formula; space group; system; method; result
Si; Fd-3m, cubic; ordered alloy with As substituting for 1 of 8 Si atoms, neutral Si7As cell of symmetry P-43m, in shear on (111) along [11-2], other stresses relaxed; DFT (r2SCAN); "strain perpendicular to the slip plane at a shear strain of 42% -0.7 %; strain perpendicular to the slip plane at a shear strain of 45.5% -1.7 %; strain perpendicular to the slip plane at a shear strain of 49% -2.7 %; strain perpendicular to the slip plane at a shear strain of 52.5% -2.4 %"
InP; F-43m, cubic; in shear on (111) along [11-2], other stresses relaxed; DFT (r2SCAN); "strain perpendicular to the slip plane at a shear strain of 1.4% 0.0 %; strain perpendicular to the slip plane at a shear strain of 3.5% 0.0 %; strain perpendicular to the slip plane at a shear strain of 7% 0.0 %; strain perpendicular to the slip plane at a shear strain of 10.5% 0.0 %; strain perpendicular to the slip plane at a shear strain of 14% -0.1 %; strain perpendicular to the slip plane at a shear strain of 17.5% -0.2 %"
GaN; P63mc, hexagonal; wurtzite structure, in shear on (11-22) along [11-2-3], other stresses relaxed; DFT (r2SCAN); "strain perpendicular to the slip plane at a shear strain of 21% 2.0 %; strain perpendicular to the slip plane at a shear strain of 23.2% 2.3 %; strain perpendicular to the slip plane at a shear strain of 24.5% 2.4 %; strain perpendicular to the slip plane at a shear strain of 26.2% 2.4 %; strain perpendicular to the slip plane at a shear strain of 28% 2.0 %"